Computed values

According to DFT-PBEsol, Ti6Sc2N in P-3m1 has a bulk modulus of 103 GPa.